Si–N bond cleavage by aqueous H$_{2}$F$_{3}$⁻ in the silicon nitride cluster model Si(NH$_{2}$)(OH)$_{2}$-NH$_{2}$, explicit solvation by 3 further H2O, 1 mol dm⁻³ etchant, by an associative mechanism by r²SCAN-D4/SMD//B3LYP-D4 (remark: this method missed its lab check) => relative Gibbs energy of the pre-reactive complex (25 °C, separated reactants as zero) -26.7 kJ mol⁻¹, Gibbs free energy difference ΔG at 25 °C of transition state 1 (Si-F formation accompanied by H transfer) with respect to the sum of the isolated reactants 6.7 kJ mol⁻¹, free-energy difference at 25 °C (first intermediate, an adduct, minus separated reactants) -48.7 kJ mol⁻¹, Gibbs free energy of the second intermediate (adduct) relative to the separated reactants at 25 °C -51.3 kJ mol⁻¹, relative Gibbs energy of TS2 (Si-N cleavage and H transfer, 25 °C, separated reactants = 0) -34.7 kJ mol⁻¹, Gibbs free energy change from the separated reactants to the product complex at 25 °C -82.4 kJ mol⁻¹
Ge–Ge bond rupture on H₂O attack in aqueous medium (germanium represented by the cluster GeH$_{2}$(GeH$_{3}$)–GeH$_{3}$), in neat water with 2 additional explicit waters, direct route without adduct formation by ωB97M-V/C-PCM//B3LYP-D4 (remark: this method missed its lab check) => relative Gibbs energy of the pre-reactive complex (25 °C, separated reactants as zero) 37.9 kJ mol⁻¹, G(TS1) − G(separated reactants) for Ge–O formation, Ge–Ge cleavage and H transfer at 25 °C 194.2 kJ mol⁻¹, Gibbs free energy change from the separated reactants to the bond-cleaved intermediate bearing a new group on the central atom at 25 °C 187.4 kJ mol⁻¹, Gibbs free energy change from the separated reactants to the product complex at 25 °C 55.8 kJ mol⁻¹
Ge-Si bond oxidation in an aqueous medium with ClO⁻ as the oxidant (SiGe represented by a GeH(SiH$_{3}$)$_{2}$-SiH$_{3}$ cluster), 3 additional explicit water molecules, 1 M etchant, stepwise oxidation by r²SCAN-D4/SMD//B3LYP-D4 (remark: this method missed its lab check) => relative Gibbs energy of the pre-reactive complex (25 °C, separated reactants as zero) 37.7 kJ mol⁻¹, Gibbs free energy of the first transition state (Si-O bond formation) relative to the separated reactants at 25 °C 39.8 kJ mol⁻¹, ΔG(INT) vs. separated reactants (bond intact, 25 °C) 31.8 kJ mol⁻¹, Gibbs energy of the second transition state relative to the separated reactants (Ge-O forms, Ge-Si breaks and O-Cl breaks, 25 °C) 27.1 kJ/mol, Gibbs free energy change from the separated reactants to the product complex at 25 °C -357.6 kJ mol⁻¹
Al–P bond oxidation in AlCl2(H2O)-PH2 (AlP cluster model) by aqueous H2O2, 3 further explicit waters, etchant at 1 mol/L, multistep oxidation by DLPNO-CCSD(T)/CBS//B3LYP-D4 plus ωB97M-V/SMD solvation (remark: this method missed its lab check; includes the metal's uptake of water; the metal may hold too few waters) => relative Gibbs energy of the pre-reactive complex (25 °C, separated reactants as zero) 5.6 kJ mol⁻¹, first-TS Gibbs energy measured from the separated reactants, 3 H transfers, 25 °C 44.0 kJ mol⁻¹, free energy of the first intermediate with respect to the isolated reactants, bond intact and no new non-aqua group on the metal, 25 °C -51.6 kJ mol⁻¹, Gibbs energy at 25 °C of the second transition state, where the aluminum–oxygen bond forms, referenced to infinitely separated reactants -29.0 kJ mol⁻¹, Gibbs free energy of the second intermediate (bond intact, new non-water ligand on the metal) relative to the separated reactants at 25 °C -41.0 kJ mol⁻¹, Gibbs free energy of TS3 (2 H transfers) relative to the separated reactants at 25 °C -8.8 kJ mol⁻¹
SiH$_{2}$(OSiH$_{3}$)–OSiH$_{3}$ + F⁻ reaction in water (Si–O cleavage, cluster model of HSQ), explicit solvation by 3 further H2O, 1 mol dm⁻³ etchant, by an associative mechanism by ωB97M-V/SMD//B3LYP-D4 (remark: this method missed its lab check) => relative Gibbs energy of the pre-reactive complex (25 °C, separated reactants as zero) 25.4 kJ mol⁻¹, ΔG(INT) vs. separated reactants (adduct, 25 °C) 22.7 kJ mol⁻¹, Gibbs free energy change from the separated reactants to the product complex at 25 °C 32.9 kJ mol⁻¹
aqueous-phase scission of the germanium–oxygen bond in Ge(OGeH$_{3}$)$_{2}$(OH)-OGeH$_{3}$ (a molecular model for GeO$_{2}$) by HF, explicit solvation by 3 further H2O, 1 mol dm⁻³ etchant, by an associative mechanism by ωB97M-V/C-PCM//B3LYP-D4 (remark: this method missed its lab check) => relative Gibbs energy of the pre-reactive complex (25 °C, separated reactants as zero) 19.3 kJ mol⁻¹, Gibbs free energy of the first transition state (Ge-F bond formation) relative to the separated reactants at 25 °C 39.8 kJ mol⁻¹, free-energy difference at 25 °C (first intermediate, an adduct, minus separated reactants) 19.2 kJ mol⁻¹, Gibbs free energy of the second transition state (H transfer) relative to the separated reactants at 25 °C 26.9 kJ mol⁻¹, Gibbs free energy of the second intermediate (adduct) relative to the separated reactants at 25 °C 0.6 kJ mol⁻¹, Gibbs free energy of the third intermediate (adduct) relative to the separated reactants at 25 °C 6.6 kJ mol⁻¹
the aqueous cleavage of the Ge-O bond of Ge(OH)3-OSiH3 (a cluster model of SiGe's oxide) by oxalic acid, 3 further explicit waters, etchant at 1 mol/L, associative path by LC-ωPBE-D3(BJ)/SMD//B3LYP-D4 (remark: this method missed its lab check) => relative Gibbs energy of the pre-reactive complex (25 °C, separated reactants as zero) 28.0 kJ mol⁻¹, Gibbs free energy of the first transition state (Ge-O bond formation) relative to the separated reactants at 25 °C 49.0 kJ mol⁻¹, free-energy difference at 25 °C (first intermediate, an adduct, minus separated reactants) 44.4 kJ mol⁻¹, Gibbs free energy of the second transition state (H transfer) relative to the separated reactants at 25 °C 46.4 kJ mol⁻¹, Gibbs free energy of the second intermediate (adduct) relative to the separated reactants at 25 °C 18.3 kJ mol⁻¹, G(TS3) − G(separated reactants) at 25 °C for forming the Ge–O bond with 3 H transfers 54.8 kJ mol⁻¹
Si-N bond cleavage in SiF$_{3}$-N(SiH$_{3}$)$_{2}$ (silicon nitride cluster model) by H$_{2}$O$_{2}$ in water, O-O bond of H$_{2}$O$_{2}$ retained, explicit solvation by 3 further H2O, 1 mol dm⁻³ etchant, by an associative mechanism by ωB97M-V/C-PCM//B3LYP-D4 (remark: this method missed its lab check) => relative Gibbs energy of the pre-reactive complex (25 °C, separated reactants as zero) 31.3 kJ mol⁻¹, Gibbs free energy of the first transition state (Si-O bond formation) relative to the separated reactants at 25 °C 48.1 kJ mol⁻¹, free-energy difference at 25 °C (first intermediate, an adduct, minus separated reactants) 26.0 kJ mol⁻¹, Gibbs free energy of the second transition state (H transfer) relative to the separated reactants at 25 °C 68.0 kJ mol⁻¹, Gibbs free energy of the second intermediate (adduct) relative to the separated reactants at 25 °C 30.4 kJ mol⁻¹, G(TS3, H transfer) − G(isolated reactants) at 25 °C 50.0 kJ mol⁻¹